First-principles data

Calculations on a neutral Sb vacancy in CaSb (space group P6$_3$/mmc, no. 194) (simulation box of 32 atoms) with r2SCAN-L yield a computed HOMO-LUMO gap of 0.000 eV.

With vdW-DF3-opt2, we obtain for Y$_2$ScAlO$_6$ (space group P2$_1$/c, no. 14) an effective mass of electrons of 1.30 m₀.

Calculations on Mg$_4$Pt$_2$GaSi (space group P$\bar{6}$m2, no. 187) with r2SCAN+SOC (remark: doubtful: it includes the strain energy of another functional's geometry) yield an E$_f$ of -0.69 eV atom⁻¹.

With r²SCAN, we obtain for Ta substituting for Ti (next to 4 Al and 8 Co) in Ti2NbCo6Al3 (space group Pmm2) (1 in 8) a substitution energy E$_{sub}$ of 0.95 eV.

With HSE, we obtain for AuInTe$_2$ (space group P2$_1$, no. 4) (remark: doubtful) a computed minimum direct energy gap of 0.891 eV.

With PET-OMAD-S (machine-learned potential), we obtain for ZrPd$_2$Si$_2$ (space group Cmc2$_1$, no. 36) (remark: without LO-TO splitting) a top zone-centre optical mode of 473 cm^-1.

Calculations on MoSi$_2$ (space group Pnma, no. 62) with HISS yield a computed E$_{gap}$ of 0.00 eV.

Calculations on the (101) SrRu$_2$Ge$_2$ surface (space group I4/mmm, no. 139) (4.0 Å thin film) with r²SCAN yield a surface energy of 1.61 J/m^2.

Calculations on VTa2C2 (space group Immm) with GGA-PBEsol yield a computed E$_{gap}$ of 0.00 eV.

Calculations on a neutral Cr-on-In antisite in CrAu$_6$In (space group P4/mmm, no. 123) (simulation box of 32 atoms) with OFR2 (remark: not the ground state) yield a D(E) averaged from about 0.4 eV below to about 0.4 eV above E$_F$ of 0.397 states/eV per atom, a spin polarisation in the vicinity of the Fermi level of 3.57 %, a M$_{tot}$ per cell of 21.25 μB and a largest local spin magnetic moment μ$_{spin}$ of 3.865 μB.

With EV93, we obtain for the (001) Cd$_3$O$_2$Cl$_2$ surface (space group P2$_1$/c, no. 14) (6.0 Å thin film) an electron affinity (EA) of 4.09 eV.

With HSE, we obtain for Pd$_3$Ni (space group I4/mmm, no. 139) (remark: doubtful: the run may have ended in a false, metastable or unconverged electronic or spin state) a D(E) averaged from about 0.2 eV below to about 0.2 eV above E$_F$ of 0.594 states/eV per atom, a spin polarisation in the vicinity of the Fermi level of -72.99 % and a largest local spin magnetic moment μ$_{spin}$ of 1.369 μB.

Calculations on the (001) Hf$_2$Zr$_2$C$_3$ surface (space group P$\bar{1}$, no. 2) (16.8 Å thin film) with MS-B86bl (remark: doubtful: it includes the strain energy of another functional's geometry) yield a surface energy of 2.03 J/m^2.

Calculations on the (110) surface of HfPd2Ag (space group P4/mmm) (12.0 Å film) with PET-OMat-S (machine-learned potential) yield a surface energy of 1.28 J/m^2.

Calculations on TaNiSi (space group Pnma, no. 62) with GGA-PBEsol yield a volume per atom of 13.1 Å³ per atom.

With LDA, we obtain for Ti$_5$NiGa$_4$ (space group P4/mmm, no. 123) a computed E$_{gap}$ of 0.00 eV.

Calculations on a neutral Ge vacancy (next to 2 Ge and 8 Ta) in Ta$_4$VGe$_3$ (space group C2/c, no. 15) (simulation box of 32 atoms) with r²SCAN yield an avg. 1NN radial relaxation around the defect (+ outward, − inward) of -0.077 Å and a greatest distance moved by any host atom of 0.153 Å.

With HISS+SOC, we obtain for the (100) LiAg$_3$Cl$_4$ surface (space group I$\bar{4}$2m, no. 121) (11.6 Å thin film) an electron affinity (EA) of 4.66 eV.

Calculations on Na$_5$InS$_4$ (space group P2$_1$/m, no. 11) with HISS yield a computed E$_{gap}$ of 3.57 eV.

With r²SCAN, we obtain for Mn substituting for Cu in Pd5Cu2Sb (space group Fmmm) (1 in 8) an a of 9.266 Å, a b lattice parameter of 9.267 Å, a c-axis lattice parameter of 11.34 Å, a mean distance between the dopant and its 9 nearest neighbours of 2.609 Å and a ΔV/V (per-atom volumes) of 0.812 %.

With r2SCAN+rVV10, we obtain for the (10$\bar{1}$0) PdFeTe$_2$ surface (space group P$\bar{3}$m1, no. 164) (10.3 Å thin film) a D(E) averaged from about 0.2 eV below to about 0.2 eV above E$_F$ of 0.565 states/eV per atom, a spin polarisation in the vicinity of the Fermi level of -33.43 % and a largest local spin magnetic moment μ$_{spin}$ of 3.280 μB.

With r²SCAN, we obtain for USi$_3$ (space group Pm$\bar{3}$m, no. 221) a D(E) averaged from about 0.4 eV below to about 0.4 eV above E$_F$ of 0.728 states/eV per atom.

Calculations on the (101) surface of Nb2Ru3Al (space group P4/mmm) (11.7 Å film) with HSE yield a computed E$_{gap}$ of 0.00 eV.

With r²SCAN, we obtain for the (110) Ir$_2$ZnGa surface (space group P4/mmm, no. 123) (12.7 Å thin film) an average nearest-neighbor distance of 2.568 Å, a vertical distance between the film's topmost and bottommost nuclei of 10.94 Å and a min. internuclear distance of 2.517 Å.

With vdW-DF-C09, we obtain for a neutral Y vacancy (next to 1 Au and 1 O) in Y$_4$AuGaO (space group P2$_1$/m, no. 11) (simulation box of 28 atoms) a D(E) averaged from about 0.4 eV below to about 0.4 eV above E$_F$ of 0.636 states/eV per atom.

With TM, we obtain for the (100) surface of HfTi2SiO8 (space group Imm2) (9.6 Å film) an electron affinity (EA) of 5.89 eV.

Calculations on I incorporated on the Te sublattice (next to 1 Ag, 1 In and 2 Mn) in AgMnInTe$_3$ (space group P1, no. 1) (1/18 substitution) with TASK yield a M$_{tot}$ per cell of 1 μB and a largest local spin magnetic moment μ$_{spin}$ of 4.526 μB.

Calculations on Se incorporated on the S sublattice (site 2 of 10) in AgZn$_3$InS$_5$ (space group P1, no. 1) (1/20 substitution) with vdW-DF2 (remark: doubtful: it includes the strain energy of another functional's geometry) yield a substitution energy E$_{sub}$ of 0.45 eV.

Calculations on the (0001) Rh$_3$Al$_4$ surface (space group R$\bar{3}$m, no. 166) (6.7 Å thin film) with HSE12+SOC yield a D(E) averaged from about 0.2 eV below to about 0.2 eV above E$_F$ of 0.370 states/eV per atom.

Calculations on Hg incorporated on the Ga sublattice (site 2 of 2) in Ga$_3$BP$_4$ (space group P$\bar{4}$m2, no. 115) (1/12 substitution) with PBEsol+D3(BJ) (remark: doubtful: it includes the strain energy of another functional's geometry) yield a substitution energy E$_{sub}$ of 1.55 eV.

Calculations on Ti$_2$Ag$_3$ (space group I4/mmm, no. 139) with HSE yield a D(E) averaged from about 0.4 eV below to about 0.4 eV above E$_F$ of 0.475 states/eV per atom, a spin polarisation in the vicinity of the Fermi level of 4.54 % and a largest local spin magnetic moment μ$_{spin}$ of 1.018 μB.

With LDA (VWN), we obtain for YAgIn$_5$ (space group P4/mmm, no. 123) a D(E) averaged from about 0.4 eV below to about 0.4 eV above E$_F$ of 0.438 states/eV per atom.